First-principles data

LDA run on Ga2InN2Sb (Cm) finished: DOS within ~0.2 eV of E_F = 0.247 states/eV per atom